DFT results

Compound & Case & Method & Remark & Result \\
\hline
InAlP$_{2}$ (P-4m2) containing 1.4×10²¹ Si atoms/cm³ in place of 12.5% of the Al atoms & ordered alloy, neutral dopants in a periodic supercell, undoped r2SCAN lattice parameters, without SOC & LAK on r²SCAN geometries & the same calculation in HSE06 missed its lab check & calculated change in the band gap (undoped host with as many electrons in jellium) 0.000 eV \\
InN (P63mc) with Se on 6.25% of the N sites (2.0×10²¹ cm⁻³) & periodic array of neutral dopants, at the undoped r2SCAN lattice, no spin-orbit coupling & HSE06 on r²SCAN geometries & this method missed its lab check & calculated change in the band gap (undoped host with as many electrons in jellium) -0.182 eV; rise of the absorption edge (undoped host with as many electrons in jellium) 2.281 eV; optical effective mass (undoped host with as many electrons in jellium) 0.514 m_e; unscreened plasma energy (undoped host with as many electrons in jellium) 2.32 eV \\
InGaZnO$_{4}$ in the R3m structure with 11.1% As occupancy of the Zn positions (dopant density 1.4×10²¹ cm⁻³) & crystal with distinct Ga and Zn layers, neutral supercell doping, frozen undoped r2SCAN lattice, site point group 1, scalar-relativistic (no SOC) & r²SCAN & the same calculation in HSE06 missed its lab check; another form is close in energy, and other methods may prefer it & calculated change in the band gap (undoped host with as many electrons in jellium) -0.002 eV; rise of the absorption edge (undoped host with as many electrons in jellium) 1.354 eV; optical effective mass (undoped host with as many electrons in jellium) 0.465 m_e; unscreened plasma energy (undoped host with as many electrons in jellium) 2.01 eV \\
bulk ZnTe (F-43m) in which 1.56% of the tellurium sites are occupied by nitrogen (impurity density 2.8×10²⁰ cm⁻³) & periodic impurity array (q = 0), undoped r2SCAN+rVV10 latt. params., w/o SOC & r²SCAN & the same calculation in HSE06 missed its lab check & calculated change in the band gap (undoped host with as many holes in jellium) 0.005 eV; rise of the absorption edge (undoped host with as many holes in jellium) 0.203 eV; optical effective mass (undoped host with as many holes in jellium) 0.510 m_e; unscreened plasma energy (undoped host with as many holes in jellium) 0.867 eV \\
crystalline GaSb (F-43m) containing 6.25 Te_Sb impurities per hundred Sb sites (1.1×10²¹ cm⁻³) & periodic impurity array (q = 0), undoped r2SCAN+rVV10 latt. params., w/o SOC & LAK on r²SCAN geometries & the same calculation in HSE06 missed its lab check & calculated change in the band gap (undoped host with as many electrons in jellium) -0.008 eV \\
CdSe:In (wurtzite, P63mc) with In_Cd on 6.25% of the Cd sublattice, 1.1×10²¹ cm⁻³ & periodic impurity array (q = 0), undoped r2SCAN+rVV10 latt. params., w/o SOC & r²SCAN & the same calculation in HSE06 missed its lab check & calculated change in the band gap (undoped host with as many electrons in jellium) -0.033 eV; rise of the absorption edge (undoped host with as many electrons in jellium) 1.533 eV; optical effective mass (undoped host with as many electrons in jellium) 0.469 m_e; unscreened plasma energy (undoped host with as many electrons in jellium) 1.80 eV \\
InGaZnO4 (R3m) with B on 25% of the Zn sites (3.1×10²¹ cm⁻³) & crystal with Ga and Zn in separate layers, periodic array of neutral dopants, at the undoped r2SCAN lattice, site symmetry m, no spin-orbit coupling & LAK on r²SCAN geometries & the same calculation in HSE06 missed its lab check; the host is distorted throughout the cell; another form is close in energy, and other methods may prefer it & calculated change in the band gap (undoped host with as many electrons in jellium) 0.034 eV; rise of the absorption edge (undoped host with as many electrons in jellium) 2.003 eV; optical effective mass (undoped host with as many electrons in jellium) 0.644 m_e; unscreened plasma energy (undoped host with as many electrons in jellium) 2.56 eV \\
GaAlAs2 (P-4m2) with C on 3.12% of the As sites (6.8×10²⁰ cm⁻³) & ordered alloy, periodic array of neutral dopants, at the undoped r2SCAN lattice, no spin-orbit coupling & r²SCAN & the same calculation in HSE06 missed its lab check & calculated change in the band gap (undoped host with as many holes in jellium) 0.013 eV; rise of the absorption edge (undoped host with as many holes in jellium) 0.275 eV; optical effective mass (undoped host with as many holes in jellium) 0.486 m_e; unscreened plasma energy (undoped host with as many holes in jellium) 1.39 eV \\